Calculated properties

Calculations on orthorhombic CaZr₂O₅ (space group No. 63) with the study of doping limits (r2SCAN, against HSE06's band edges) yield a p-type pinning energy relative to the VBM of 2.24 eV and an upper limit of the Fermi level under n-type doping, measured down from the CBM of 0.49 eV.

Calculations on orthorhombic Ta₃Ru₄Cu (space group No. 47) with DFT-r2SCAN yield an E_form of -0.35 eV/atom.

Calculations on Li2Se2 (space group P-1) with HSE06 with spin-orbit coupling yield a HSE06 direct–fundamental gap difference including SOC of 0.18 eV and a SOC-induced band gap narrowing (HSE06) of 0.02 eV.

Calculations on the (100) surface of YZr3N4 (space group Pm-3m) (sites: 1) with RPA, on RPBE's structures yield an adsorption energy ΔE_ads of H at the random-phase approximation (RPA) level of -0.50 eV.

Calculations on rhombohedral CdAlSbTe (space group No. 160) with r2SCANh yield a calculated smallest valence-to-conduction band separation at the same k-point of 1.93 eV, a crystallographic density Dx of 5.08 g/cm³ and an energy above the lowest-energy combination of other phases of 20 meV atom⁻¹.

With the study of a defect (r2SCAN, against HSE06's band edges), we obtain for the nitrogen interstitial in kyanite (Al₂SiO₅) a ΔEf of the defect at midgap under optimal growth conditions for its formation of 6.72 eV and a formation energy of the interstitial with the Fermi level at midgap, referenced to the pure element of 5.69 eV.

With DFT-r2SCAN, we obtain for interstitial Cl in MgRu2O6 (space group P42/mnm) (remark: may include the filling of a band) a single-atom chlorine binding energy in the host of -4.43 eV.

With r2SCAN+U, we obtain for rhombohedral Zn₇Ni₈VO₁₆ (space group No. 166) a magnetic moment of 0.00 Bohr magnetons per atom.

With DFT-r2SCAN, we obtain for hexagonal La₃Ni₁₃B₂ (space group No. 191) (remark: the magnetic order is undecided) a magnetic moment of 0.00 Bohr magnetons per atom.

Calculations on cubic LaMn₇O₁₂ with DFT-r2SCAN yield a crystallographic density Dx of 5.73 g/cm³, an energy above the lowest-energy combination of other phases of 5 meV atom⁻¹, a cohesive energy Ec of 5.35 eV/atom and a DOS at the Fermi level of 0.15 per eV per atom.

With DFT-r2SCAN, we obtain for the (11-20) surface of 8H-ZnS (space group P63mc) an ionisation energy of 6.36 eV. Experiment gives ZnS (phase not stated) an ionisation energy of 7.5 eV.

Calculations on rhombohedral Y₅Hf₃N₈ (space group No. 166) (rich: N) with DFT-PBEsol yield a surface energy of the most stable facet and termination in the N-rich limit of 1.23 J/m² and a work function of the most stable termination of the lowest-energy surface in the N-rich limit of 1.71 eV.

With DFT-r2SCAN, we obtain for LiBiBr4 (space group P2/c) an E_form of -1.11 eV/atom.

With DFT-r2SCAN, we obtain for the (01-15) surface of HgInAsSe (space group R3m) an E_surf of 0.48 J/m².

With DFT-r2SCAN, we obtain for cubic La₃HgN (space group No. 221) an E_form of -0.91 eV/atom.

With DFT (LDA), we obtain for hexagonal ScPd₆Si₄ (space group No. 187) a bulk modulus B0 of 196 GPa.